* single adatom of Zr at a step of type A (square microfacet) on Co(0001): transition-state theory on r²SCAN+rVV10 with RPBE's prefactor (remark: this method missed its lab check on barriers) rate per path of hopping on the terrace (25 °C) 7e+09 s⁻¹, rate per path of hopping on the terrace (100 °C) 2.2e+10 s⁻¹, rate per path of hopping on the terrace (250 °C) 7.9e+10 s⁻¹
* Zr adatom at a close-packed Pt(100) step: transition-state theory on RPBE with r²SCAN+rVV10's prefactor (remark: the same calculation in r2SCAN+rVV10 missed its lab check on barriers; the adatom is metastable, as it's lower once it enters or rearranges the surface) rate per path of hopping on the terrace (25 °C) 9.6e-11 s⁻¹, rate per path of hopping on the terrace (100 °C) 3.2e-06 s⁻¹, rate per path of hopping on the terrace (250 °C) 0.46 s⁻¹, rate per path of hopping on the terrace (400 °C) 330 s⁻¹
* a single Co adatom at an A step (with a square microfacet) of Mg(0001): transition-state theory on r²SCAN+rVV10 (remark: this method missed its lab check on barriers; the adatom is metastable, as it's lower once it enters or rearranges the surface; only a scale, as the barrier is under 3 kT) rate per path of hopping on the terrace (100 °C) 1.2e+11 s⁻¹, rate per path of hopping on the terrace (250 °C) 2.6e+11 s⁻¹, rate per path of hopping on the terrace (400 °C) 4e+11 s⁻¹
* Ti adatom at a close-packed Ag(100) step: transition-state theory on r²SCAN+rVV10 (remark: this method missed its lab check on barriers; the adatom is metastable, as it's lower once it enters or rearranges the surface) rate per path of hopping on the terrace (25 °C) 4500 s⁻¹, rate per path of hopping on the terrace (100 °C) 290000 s⁻¹, rate per path of hopping on the terrace (250 °C) 3.3e+07 s⁻¹, rate per path of hopping on the terrace (400 °C) 4.5e+08 s⁻¹
* Zn adatom at a close-packed Ta(110) step: transition-state theory on RPBE with PBEsol's prefactor (remark: the same calculation in r2SCAN+rVV10 missed its lab check on barriers) rate per path of hopping on the terrace (25 °C) 4.7e+09 s⁻¹, rate per path of hopping on the terrace (100 °C) 1.4e+10 s⁻¹, rate per path of hopping on the terrace (250 °C) 5.3e+10 s⁻¹
* single adatom of Ta at a step of type A (square microfacet) on Cu(111): transition-state theory on RPBE with r²SCAN+rVV10's prefactor (remark: the same calculation in r2SCAN+rVV10 missed its lab check on barriers; the adatom is metastable, as it's lower once it enters or rearranges the surface; functionals disagree on its spin; only a scale, as the barrier is under 3 kT) rate per path of hopping on the terrace (25 °C) 1e+11 s⁻¹, rate per path of hopping on the terrace (100 °C) 1.8e+11 s⁻¹, rate per path of hopping on the terrace (250 °C) 3.3e+11 s⁻¹, rate per path of hopping on the terrace (400 °C) 4.7e+11 s⁻¹
* a single Ag adatom at a B step (with a triangular microfacet) of Zr(0001): transition-state theory on r²SCAN+rVV10 with PBEsol's prefactor (remark: this method missed its lab check on barriers; the slab's magnetism may be an artefact; only a scale, as the barrier is under 3 kT) rate per path of hopping on the terrace (100 °C) 9.2e+10 s⁻¹, rate per path of hopping on the terrace (250 °C) 2e+11 s⁻¹, rate per path of hopping on the terrace (400 °C) 3e+11 s⁻¹
* single adatom of Zn at a step of type A (square microfacet) on Al(111): transition-state theory on PBEsol with r²SCAN+rVV10's prefactor (remark: the same calculation in r2SCAN+rVV10 missed its lab check on barriers; only a scale, as the barrier is under 3 kT) rate per path of hopping on the terrace (25 °C) 2.8e+11 s⁻¹, rate per path of hopping on the terrace (100 °C) 3.9e+11 s⁻¹, rate per path of hopping on the terrace (250 °C) 5.7e+11 s⁻¹, rate per path of hopping on the terrace (400 °C) 7e+11 s⁻¹
* single adatom of Ag at a step of type A (square microfacet) on Pd(111): transition-state theory on r²SCAN+rVV10 with PBEsol's prefactor (remark: this method missed its lab check on barriers; the slab's magnetism may be an artefact) rate per path of hopping on the terrace (25 °C) 4.1e+10 s⁻¹
* single adatom of Mn at a step of type A (square microfacet) on Hf(0001): transition-state theory on RPBE with PBEsol's prefactor (remark: the same calculation in r2SCAN+rVV10 missed its lab check on barriers; functionals disagree on its spin; the slab's magnetism may be an artefact; only a scale, as the barrier is under 3 kT) rate per path of hopping on the terrace (25 °C) 1.9e+11 s⁻¹, rate per path of hopping on the terrace (100 °C) 3e+11 s⁻¹, rate per path of hopping on the terrace (250 °C) 4.8e+11 s⁻¹, rate per path of hopping on the terrace (400 °C) 6.3e+11 s⁻¹
* a single Ti adatom at a close-packed step of Nb(110): transition-state theory on PBEsol (remark: the same calculation in r2SCAN+rVV10 missed its lab check on barriers; functionals disagree on its spin) rate per path of hopping on the terrace (25 °C) 4.8e+09 s⁻¹, rate per path of hopping on the terrace (100 °C) 1.5e+10 s⁻¹, rate per path of hopping on the terrace (250 °C) 5.8e+10 s⁻¹
* a single Fe adatom at an A step (with a square microfacet) of Ni(111): transition-state theory on RPBE (remark: the same calculation in r2SCAN+rVV10 missed its lab check on barriers; only a scale, as the barrier is under 3 kT) rate per path of hopping on the terrace (100 °C) 1.7e+11 s⁻¹, rate per path of hopping on the terrace (250 °C) 3.7e+11 s⁻¹, rate per path of hopping on the terrace (400 °C) 5.6e+11 s⁻¹
* a single Bi adatom at a B step (with a triangular microfacet) of Ti(0001): transition-state theory on RPBE with PBEsol's prefactor (remark: the same calculation in r2SCAN+rVV10 missed its lab check on barriers; only a scale, as the barrier is under 3 kT) rate per path of hopping on the terrace (25 °C) 4.3e+11 s⁻¹, rate per path of hopping on the terrace (100 °C) 5e+11 s⁻¹, rate per path of hopping on the terrace (250 °C) 6.1e+11 s⁻¹, rate per path of hopping on the terrace (400 °C) 6.8e+11 s⁻¹